{"formula": "reaction Co(iPr-amd)2(g) + AlH3(N(CH3)3)(g) → CoAl(s) + 2 CH3CN(g) + 6 C2H4(g) + 3 HCN(g) + 13/2 H2(g)", "case": "iPr-amd: N,N'-diisopropylacetamidinate", "xc": "ωB97M-V with measured sublimation enthalpies and rev-vdW-DF2's formation energy of the solid", "remark": "this method missed its lab check", "enthalpy of reaction at 298 K [eV]": 10.03}
{"formula": "fluorine-terminated m-ZrO2(-111) with a F surface density of 18.0 nm⁻²", "case": "ligand transfer F* + AlCl(CH3)2 → CH3* + AlFCl(CH3), which hands CH3 to a top Zr atom (originally bonded to 5 F and 3 O), lateral cell area of 1.33 nm²", "xc": "rev-vdW-DF2//r²SCAN+rVV10", "remark": "r2SCAN+rVV10 missed its lab check on barriers; a higher saddle may lie on the way; a lower path may exist; the barrier may be largely the molecule's release from another site; the starting site has a lower form; the surface is metastable, as it has a lower form", "intrinsic barrier from the adsorbed state [eV]": 1.28, "E_TS relative to the separated reactants [eV]": 0.09, "activation energy of the reverse reaction, measured from the adsorbed products [eV]": 0.93, "largest cumulative energy rise from any state to a later one on the reaction and desorption pathway [eV]": 1.55}
{"formula": "aqueous [CuF(H2O)5]⁺", "case": "octahedral, doublet", "xc": "ωB97M-V/SMD//B3LYP-D4 with no outer waters", "Cu IAO atomic charge [e]": 1.48, "intrinsic atomic orbital (IAO) partial charge of the F ligand [e]": -0.82, "mean q_IAO per H₂O ligand [e]": 0.07, "IAO charge on the most positive H [e]": 0.440, "Cu spin population": 0.80}
{"formula": "electron-induced heterolytic dissociation BCl2(OH2) → BCl2⁻ + H2O⁺ in the gas phase", "xc": "ωB97M-V//ωB97X-D3(BJ)", "remark": "not checked against measurements", "thermochemical threshold at 0 K [eV]": 11.38}
{"formula": "NH2/NH-terminated β-Si3N4(10-10) (4.5 NH2/nm², 4.5 NH/nm²)", "case": "etch step (*N)3Si(NH2) + HF(g) + HF(g) → (*N)2SiF(NH2) + *NH + HF(g) (HF breaking the Si-N back bond, with a second HF as the proton's relay), periodic slab with a lateral area of 1.32 nm²", "xc": "r²SCAN+rVV10", "length of the newly formed Si–F bond in the product [Å]": 1.61, "length of the newly formed N–H bond in the product [Å]": 1.02}
{"formula": "Mg/Ti co-doped zinc-blende AlN (4.17% Mg and 4.17% Ti, as fractions of cation sites)", "case": "stress-free, Al44Mg2Ti2N48 SQS supercell, one configuration", "xc": "r²SCAN+rVV10", "Bader charge of Al (average) [e]": 2.49, "Bader charge of Ti (average) [e]": 2.03, "Bader charge of Mg (average) [e]": 1.69, "Bader charge of N (average) [e]": -2.44}
{"formula": "Ru", "sg": "P63/mmc", "case": "(20-23) surface, unreconstructed, terrace ending in a close pair of planes, vicinal to (10-11), second lowest-energy edge termination in PBEsol, whose least coordinated atom is Ru with 7 neighbours", "xc": "RPBE on rescaled PBEsol geometries", "remark": "not checked against measurements", "surface formation energy [J m⁻²]": 2.8}
{"formula": "H⁺ fragment ion production via e⁻ + SiH2(OSiH3) → SiH(OSiH3) + H⁺ + 2e⁻ in the gas phase", "xc": "PBE0-D3(BJ)//ωB97X-D3(BJ)", "remark": "not checked against measurements", "thermochemical threshold at 0 K [eV]": 16.15}
{"formula": "the product complex of the gas-phase reaction Al(CH3CH(CH3)O)(CH3)2 + SiH(NH2)3 → AlH(CH3CH(CH3)O)(CH3) + Si(CH3)(NH2)3", "case": "singlet; second reactant: a molecular model of a hydride on nitride; surface modeled: silicon nitride", "xc": "ωB97M-V//ωB97X-D3(BJ)", "remark": "not checked against measurements", "enthalpy relative to the separated reactants at 298 K [kJ mol⁻¹]": -124.4}
{"formula": "gas-phase dissociative ionization e⁻ + TaCl4(NHtBu) → TaCl4 + NHtBu⁺ (rearranged) + 2 e⁻", "xc": "r²SCAN-D4//ωB97X-D3(BJ)", "remark": "not checked against measurements", "thermochemical threshold at 0 K [eV]": 8.40}
{"formula": "gas-phase DEA reaction TeOF3 + e⁻ → TeOF2⁻ + F", "xc": "B2GP-PLYP-D3(BJ)//ωB97X-D3(BJ)", "remark": "not checked against measurements", "thermochemical threshold at 0 K [eV]": -0.35}
{"formula": "bare Pt(111)", "case": "C atom (in C8H10O2Ru; bonded to 2 H, C and Ru; one of 2 alike) of the adsorbed product of the step Ru(dmbd)(CO)3 → Ru(dmbd)(CO)2* + CO* (dmbd = 2,3-dimethylbutadiene), coverage 0.94 per nm²", "xc": "r²SCAN ΔSCF on r²SCAN+rVV10 geometries", "remark": "its lab check passed, but had no case like this; the program warned about the relaxation's electronic state; the product may have lower forms", "C 1s BE (vs. E_F, one-point calibration to experiment) [eV]": 283.31}
{"formula": "4H-SiC", "case": "oxygen-on-carbon substitution, site 2b, first coordination shell 4 × Si, average site–Si distance 1.88 Å", "xc": "r2SCAN", "number of unpaired spins in charge state +2": 0.0, "number of unpaired spins in charge state +1": 1, "number of unpaired spins in charge state 0": 0.0, "on-site magnetic moment of O in the +1 charge state, integrated over the PAW sphere [μ_B]": 0.05}
{"formula": "bare RuAl (110) substrate", "case": "surface Ru atom (bonded to 6 Al and 4 Ru, and to N of the adsorbate; 0.1 Å above the adsorbate-free surface's top heavy atom; one of 2 alike) beside intact adsorbed benzotriazole, surface coverage 1.00 nm⁻²", "xc": "r²SCAN ΔSCF on r²SCAN+rVV10 geometries", "remark": "its lab check passed, but had no case like this", "Ru 3d5/2 BE shift from the substrate signal [eV]": 0.17, "initial-state contribution to the substrate-referenced ruthenium 3d5/2 binding-energy shift [eV]": 0.25, "relaxation contribution to the Ru 3d5/2 chemical shift with respect to the substrate peak [eV]": -0.08}
{"formula": "Cu20Si80 with an amorphous structure", "case": "quenched from the liquid, stationary atoms", "xc": "PBEsol + Kubo-Greenwood", "remark": "the same calculation in r2SCAN missed its lab check on glasses; the cells have too few levels near the Fermi level for a sure extrapolation; the true value may be far higher, owing to localization; such Si-rich glasses come out far too low; not fully relaxed; a learned potential made the glass", "residual electrical resistivity [uOhm cm]": 483}
{"formula": "amorphous indium-gallium oxide (1:2 In:Ga)", "case": "In atom (with a share of the trapped electrons; neighbours O at 2.13, 2.23, 2.32 and 2.64 Å; nearest metal In at 2.88 Å; 2.04 Å from the defect) at an O vacancy holding one H (charge -1; as H on metal; the missing O was bonded to 4 In; nearest metals In at 2.0 Å, In at 2.1 Å, In at 2.2 Å, In at 2.8 Å and Ga at 3.3 Å)", "xc": "LAK on r²SCAN geometries", "remark": "such values missed their lab check, which had only other elements; a learned potential made the glass; metals trap two of the electrons, and in HSE06 such forms are almost never as stable as charge +1; the sign means little, as η is near 1", "¹¹⁵In quadrupolar coupling constant C_Q [MHz]": 270, "EFG tensor asymmetry": 0.85}
{"formula": "wurtzite AlN doped with 41.7% Y on the cation sites", "case": "no applied stress, one SQS realization with cell contents Al28Y20N48, uniformly poled (one domain)", "xc": "PBEsol", "remark": "the same calculation in r2SCAN+rVV10 missed its lab check", "piezo coefficient d33 [pm/V]": 31.1, "piezo coefficient d31 [pm/V]": -13.1, "piezo coefficient d15 [pm/V]": -5.9, "effective d33,f of a film clamped by its substrate, along c [pm/V]": 13.52}
{"formula": "bare NiSi(010), in the setting Pnma, whose b is the shortest axis", "case": "N atom (in C6H18N3Si; bonded to 2 C and Si; N-C 1.45 Å, N-Si 1.72 Å) of reacted SiH(NMe2)3 (split into C6H18N3Si (on Si) and H (on Ni)), coverage 0.89 per nm²", "xc": "RPBE ΔSCF on r²SCAN+rVV10 geometries", "remark": "its lab check passed, but had no case like this; the thin slab distorts; the surface is metastable, as it has a lower form; other products may be lower; the hole is probably overscreened in this small cell", "N 1s BE (vs. E_F, one-point calibration to experiment) [eV]": 399.20}
{"formula": "BH3 adsorbed on Mo(110) already carrying 1.7 (CH3)3CN adsorbates per square nanometre", "case": "simulation cell of 1.75 nm² in the surface plane", "xc": "rev-vdW-DF2", "d(B_ads–Mo_surf), shortest [Å]": 2.31, "d(H_ads–Mo_surf), shortest [Å]": 1.96, "r_max(B–H), adsorbate-internal bonds [Å]": 1.29}
{"formula": "near-interface oxygen vacancy in a-SiO2/a-InGaZnO4, structural model 2", "case": "site in the amorphous SiO2 film, 3.0 Å off interface 2, CN = 2 (Si)", "xc": "TASK", "remark": "one site in one model; a nearby site is lower; a lower state of another sort isn't counted; the same calculation in HSE06 missed its lab check", "effective correlation energy U for defect charge q = +1 [eV]": -1.40}
{"formula": "reaction SeCl(NH2)⁺(g) → Se(NH2)(g) + Cl⁺(g)", "xc": "ωB97M-V//ωB97X-D3(BJ)", "remark": "not checked against measurements", "0 K dissociation energy [eV]": 6.84}
{"formula": "amorphous SiO2 with 4.1 OH per nm²", "case": "etch step (*O)3Si(OH) + HBr(g) → (*O)3SiBr + H2O(g) (HBr replacing OH), at a site where one Si atom starts bonded to O at 1.59, O at 1.61, O at 1.64, O at 1.65 Å, 1.45 nm² cell", "xc": "rev-vdW-DF2//r²SCAN+rVV10", "remark": "not checked against measurements; one patch of a glass that a learned potential made; one site of one small amorphous model; the surface is metastable, as it has a lower form", "adsorption energy of the reactant in the initial state, negative when bound [eV]": -0.44, "ΔE_rxn (separated reactants → separated products) [eV]": 0.62, "reaction energy before product desorption, relative to the separated reactants [eV]": 0.41, "desorption energy (E_des) of the gas-phase product [eV]": 0.20}
{"formula": "hexagonal GaN", "case": "ruthenium interstitial, net spin moment: 0 μB for charge +2, 1 μB for charge +1", "xc": "HISS", "remark": "one charge is never the lowest (negative U); from an extrapolated curve; such barriers missed their lab check, and real ones can be far lower", "classical electron capture barrier at charge +2 from the configuration coordinate diagram [eV]": 0.01}
{"formula": "gaseous IrO2H2", "case": "name: dihydridodioxoiridium", "xc": "ωB97M-V//ωB97X-D3(BJ)", "remark": "a ground state's spin is unsure", "Ir 5d component of the MO hosting the attached electron after geometry relaxation of the anion [%]": 46, "O 2p component of the MO hosting the attached electron after geometry relaxation of the anion [%]": 41, "H 1s component of the MO hosting the attached electron after geometry relaxation of the anion [%]": 9, "excess-electron orbital RMS radius (optimised anion) [Å]": 1.6}
{"formula": "reaction cyclo[CCHCHCHCH]* → CHCHCHCHC* on Si-terminated tetragonal MoSi2(112)", "xc": "harmonic transition-state theory on RPBE//rev-vdW-DF2", "remark": "the barrier may be too low, as DFT didn't follow the whole path", "log10 k_f(200 °C) in s⁻¹": 4.5, "log10 k_f(300 °C) in s⁻¹": 6.0, "log10 k_f(400 °C) in s⁻¹": 7.0}
{"formula": "gas-phase abstraction pathway from HfF4 + H to HfF3 + HF", "xc": "CCSD(T)//ωB97X-D3(BJ)", "remark": "the same calculation in ωB97M-V missed its lab check on transition metals' reaction enthalpies; strong spin-orbit coupling is left out", "enthalpy of reaction at 298 K [kJ mol⁻¹]": 98.7}
{"formula": "Cu2O(100) with 5.6×10¹⁴ cm⁻² bridging OH (copper native oxide model)", "case": "bis(ethylcyclopentadienyl)ruthenium adsorbed on a full inhibitor layer of ethanol (bound by EtOH + OH* → C2H5O* + H2O; 5.6 per nm²), less one molecule per cell,, at a gas pressure of 10 Pa, in a 1.43 nm² simulation cell", "xc": "transition-state theory on HSE06-D3(BJ)//r²SCAN+rVV10", "remark": "not checked against measurements; with estimated vibrations", "log10 θ_mol,eq (fractional, non-reactive) at 250 °C": -7.7}
{"formula": "F⁺ fragment ion production via e⁻ + IrHF2 → IrHF + F⁺ + 2e⁻ in the gas phase", "xc": "PBE0-D3(BJ)//ωB97X-D3(BJ)", "remark": "not checked against measurements; a ground state's spin is unsure", "thermochemical threshold at 0 K [eV]": 22.16}
{"formula": "CeF3(OH)(H2O)2⁻ (aq)", "case": "trigonal prismatic, doublet", "xc": "ωB97M-V/SMD//B3LYP-D4 with 12 explicit outer waters", "combined IAO charge of all outer-sphere H2O molecules [e]": -0.33}
{"formula": "clean tungsten (110) surface", "case": "reaction HfCp(NMe2)3 → Hf(C5H5)(NMe2)2* + NMe2* (HfCp(NMe2)3 = (cyclopentadienyl)tris(dimethylamido)hafnium) at a full inhibitor layer of butanal (bound by butanal → C4H7O* + ½ H2; 4.0 per nm²), at a gas pressure of 10 Pa, in a 1.48 nm² simulation cell", "xc": "transition-state theory on r²SCAN+rVV10", "remark": "not checked against measurements; from a constrained structure, not a true saddle; the inhibitors move aside, over an unknown barrier; with estimated vibrations", "log10 of the prefactor of the reaction from the adsorbed state in s⁻¹ at 250 °C": 8.2, "log10 of the rate constant from the adsorbed state in s⁻¹ at 250 °C": -26.8}
{"formula": "gas-phase dissociation CH2OMe⁺ → CH3OCH⁺ + H", "case": "parent molecule: methoxymethyl radical", "xc": "ωB97M-V//ωB97X-D3(BJ)", "remark": "not checked against measurements", "0 K dissociation energy [eV]": 4.70}
{"formula": "tetragonal (P42/nmc) HfO2 with La on 12.5% of the cation sites and compensating vacancies on 3.12% of the O sites, with the dopants clustered on neighbouring sites", "case": "fully relaxed Hf28La4O62 supercell", "xc": "r²SCAN+rVV10", "remark": "the tetragonal cell is distorted, and is tetragonal only on average", "effective CN of La": 7.5, "average bond length of La [Å]": 2.439, "effective CN of Hf": 6.5, "average bond length of Hf [Å]": 2.131, "effective CN of O": 3.3, "average bond length of O [Å]": 2.149}